Computed values

At the DFT-PBEsol level, Al2NaKGe2 (space group P4mm, #99) (pressurized to 2 GPa) (remark: without LO-TO splitting) shows a highest optical phonon frequency at Γ of 334 cm⁻¹. At the DFT-r2SCAN level, betaII-MnLi2SiO4 shows a maximum site-projected spin moment of 4.500 Bohr magnetons. At the DFT-r2SCAN level, MoOs3 (space group Pmmn) (+1.5% biaxial strain in the (100) plane) shows an a-axis lattice constant of 4.324 Å, a unit cell dimension b of 5.591 Å, a lattice constant c of 4.855 Å, a density of 18.86 g/cm³, an average nearest-neighbor distance of 2.694 Å and a minimum distance from Mo to its nearest neighbors of 2.696 Å. At the PET-OMat-S (machine-learned potential) level, HgSn2Pb2S5 (space group Cm, #8) (biaxially strained by +1% in the (001) plane) shows an E_strained − E_unstrained of 0.738 meV atom⁻¹ and an average in-plane stress (tensile positive) of 0.435 GPa. At the PET-OMat-S (machine-learned potential) level, RhCoAgF6 (space group P312, #149) shows a G_VRH of 14.87 GPa, an isotropic Young's modulus in the Voigt–Reuss–Hill (VRH) scheme of 40.18 GPa, an elastic stiffness constant C11 of 85.40 GPa, an elastic stiffness constant C12 of 47.79 GPa, an elastic stiffness constant C13 of 33.68 GPa and an elastic stiffness constant C33 of 42.79 GPa. According to N12, TaTiO4 (space group P21/c, #14) (remark: doubtful: it includes the strain energy of another functional's geometry) has an E_form of -2.80 eV atom⁻¹. At the DFT-PBEsol level, NaLiNb2Te4 (space group P-3m1) (remark: without LO-TO splitting) shows a highest optical phonon frequency at Γ of 319 cm⁻¹. At the DFT-PBEsol level, Ag3Cu (space group Pm-3m, #221) (remark: without LO-TO splitting) shows a highest optical phonon frequency at Γ of 192 cm⁻¹. According to MACE-MPA-0 (machine-learned potential), Ti5ZrS8 (space group Cmmm, #65) (remark: without LO-TO splitting) has a highest optical phonon frequency at Γ of 341 cm⁻¹. At the DFT (LDA) level, CrAgTeF2 (space group P4/mmm, #123) (parallel spins) shows an average DOS within approximately ±0.4 eV of the Fermi level of 0.328 states/eV per atom, a spin polarization near the Fermi level of 67.08 % and a maximum site-projected spin moment of 2.663 Bohr magnetons. According to PET-OMAD-S (machine-learned potential), Sc2Se3 (space group Fddd, #70) (ε_biax = +2% in the (001) plane, all other strains zero) has an E_strained − E_unstrained of 6.255 meV atom⁻¹ and an average in-plane stress (tensile positive) of 2.073 GPa. According to PET-OMat-S (machine-learned potential), Al7NiCu2Ru4 (space group C2/m, #12) has an E_form of -0.57 eV atom⁻¹. According to HSE12s, Ni2Pt4RuMnFe4 (space group P4mm, #99) has an average DOS within approximately ±0.4 eV of the Fermi level of 0.348 states/eV per atom, a spin polarization near the Fermi level of -36.21 % and a maximum site-projected spin moment of 4.199 Bohr magnetons. According to DFT-PBEsol, Al5BNP3As2 (space group Pm) (remark: without LO-TO splitting) has a highest optical phonon frequency at Γ of 838 cm⁻¹. At the DFT-r2SCAN level, Zr4AsSe5 (space group C2/m, #12) (ε_biax = +2.4% in the (001) plane, all other strains zero) shows an average nearest-neighbor distance of 2.719 Å, a minimum distance from Zr to its nearest neighbors of 2.682 Å and a maximum first-shell bond length around zirconium of 2.827 Å. At the DFT-r2SCAN level, Ta2BiGaO8 (space group Cm, #8) (in the InGaTa2O8 lattice) shows a computed smallest direct gap of 3.361 eV.